Simulation summary

Crystal & Space group & System & Functional & Remark & Result \\
\hline
monoclinic AlGa$_{2}$B$_{2}$P$_{5}$ & Cm, No. 8 & (010) facet, 7.1-Å-thick slab & LDA & - & electron affinity (EA) 4.73 eV \\
trigonal ZrI$_{3}$ & P$\bar{3}$1m, No. 162 & neutral N interstitial, 24-site supercell & LDA & doubtful: the moment doesn't fit the electron count, so bands are partly filled on this k-mesh & total spin magnetic moment of the cell 0.750 μB; max. atomic spin moment m$_{s}$ 0.066 μB \\
rhombohedral Zn$_{3}$La$_{2}$Mg$_{3}$ & R3m, No. 160 & - & r2SCAN+SOC & - & density of states N(E) averaged over approximately E$_{F}$ ± 0.4 eV 0.409 states/eV per atom \\
MgZnLa2Sn2 & Immm & - & PET-OMat-S (machine-learned potential) & - & elastic Debye temperature θ$_{D}$ 245.0 K \\
SrMg6Zn4 & P-6m2 & - & BEEF-vdW & - & mean atomic volume 22.1 A^3/atom \\
tetragonal B$_{5}$N$_{4}$P & I$\bar{4}$, No. 82 & (100) facet, 9.0-Å-thick slab & mBEEF & - & ionization energy 5.52 eV \\
cubic OsBa$_{2}$H$_{6}$ & Fm$\bar{3}$m, No. 225 & (111) facet, 4.6-Å-thick slab & N12-SX & - & theoretical band-gap energy 1.77 eV \\
Sn2ZnO3 & Pmmn & sheet, 1 layer & HISS & - & ionization energy 6.14 eV \\
CdCa$_{2}$O$_{3}$ & - & (001) surface slab, slab thickness ca. 10 Å, Miller indices {110} in the underlying cubic lattice, Sr substitution at the outermost Ca positions & PBEsol & - & avg. NN distance r$_{NN}$ 2.336 Å; thickness t measured between outermost atomic centres 8.431 Å; nearest-neighbour distance from a substitution site to the rest of the slab 2.374 Å \\
orthorhombic SnPtTe & Pca2$_{1}$, No. 29 & - & BEEF-vdW & - & density of states N(E) averaged over approximately E$_{F}$ ± 0.4 eV 0.178 states/eV per atom \\
purple plague (AuAl2) & Fm-3m & - & MS2 & - & density of states N(E) averaged over approximately E$_{F}$ ± 0.4 eV 0.296 states/eV per atom \\
orthorhombic In$_{5}$FeSc & Pmmm, No. 47 & - & PBEsol+DMFT & - & largest persistent d-electron local moment in the paramagnet 1.273 μB; largest equal-time local magnetic moment of any d shell 2.068 μB \\